First-principles data

Q: What does DFT-PBE give for Ag substituting for Cd in Cu2Cd Laves phase (space group P63/mmc) (25% Ag)?
A: The density of states within about 0.4 eV of the Fermi level is 0.361 states/eV per atom.

Task: estimate the DFT (LDA) result for the neutral silicon vacancy (site 2 of 2) in PtPdSi2 (space group Pmn21, #31) (+1.6% biaxial epitaxial strain on (001) (ordered-phase indexing), 32-atom simulation cell).
Answer: density of states within about 0.4 eV of the Fermi level 0.240 states/eV per atom

Task: estimate the PBE+D3 result for a neutral barium-on-potassium antisite (next to 3 Ba, 7 K and 4 Rb) in Rb2K3Ba3 (space group Pmma, #51) (calculated in a cell of 32 atoms).
Answer: density of states within about 0.4 eV of the Fermi level 1.170 states/eV per atom

Q: What does r2SCAN+D4 give for AgTeSe2 (space group I4/mmm, #139) (remark: doubtful)?
A: The density of states within about 0.4 eV of the Fermi level is 0.460 states/eV per atom.

Task: estimate the r2SCAN+SOC result for a substitutional ruthenium impurity at the osmium site in LuOs3B2 (space group P6/mmm, #191) (substituted fraction x = 1/18).
Answer: density of states within about 0.4 eV of the Fermi level 0.545 states/eV per atom

Task: estimate the DFT-r2SCAN result for Sb substituting for Si (site 1 of 4) in TiPt2PdSi4 (space group Pm) (25% Sb).
Answer: density of states within about 0.4 eV of the Fermi level 0.523 states/eV per atom

Q: What does DFT-PBE give for the neutral scandium vacancy in ScTaN2 (space group P63/mmc, #194) (calculated in a cell of 32 atoms)?
A: The density of states within about 0.4 eV of the Fermi level is 0.233 states/eV per atom.

Task: estimate the DFT-PBE result for a substitutional manganese impurity at the iron site (next to 8 Fe) in D03-ordered triiron aluminide (substituted fraction x = 1/24).
Answer: density of states within about 0.4 eV of the Fermi level 1.022 states/eV per atom, spin polarisation near the Fermi level -28.18 %, net spin moment of the cell 46.52 μB and largest spin moment on one atom 2.374 μB

Task: estimate the r2SCAN+rVV10 result for a substitutional bismuth impurity at the tellurium site (site 2 of 4) in antimony telluride (space group Immm, #71) (8.33% Bi substitution).
Answer: density of states within about 0.4 eV of the Fermi level 0.564 states/eV per atom

Task: estimate the DFT-PBEsol result for Li substituting for Mg in MgLaGa (space group P31m) (1 in 9).
Answer: density of states within about 0.4 eV of the Fermi level 0.527 states/eV per atom

Task: estimate the r2SCAN+D3(BJ) result for the neutral hydrogen interstitial in ordered Hf0.5Ti0.5Se2 (space group P-3m1, #164) (calculated in a cell of 24 atoms) (remark: doubtful).
Answer: density of states within about 0.4 eV of the Fermi level 0.213 states/eV per atom

Q: What does DFT-PBE give for Sr3CrN3 (space group P63/m, #176)?
A: The density of states within about 0.4 eV of the Fermi level is 0.271 states/eV per atom.